{"compound": "zinc-blende SiC", "system": "Sc substitutional on C, charge state +1, off-site Sc (interstitial–vacancy-like), free-carrier scattering neglected, defect concentration 1×10²⁰ cm⁻³", "method": "r²SCAN + T-matrix and Boltzmann transport", "remark": "this method missed its lab check on dopants that give free carriers; the defect's scattering is probably a little low", "mean phonon-defect scattering rate (2 THz) [ns⁻¹]": 0.58, "mean phonon-defect scattering rate (3 THz) [ns⁻¹]": 3.6, "mean phonon-defect scattering rate (4 THz) [ns⁻¹]": 17, "mean phonon-defect scattering rate (6 THz) [ns⁻¹]": 300, "mean phonon-defect scattering rate (8 THz) [ns⁻¹]": 250, "mean phonon-defect scattering rate (12 THz) [ns⁻¹]": 200}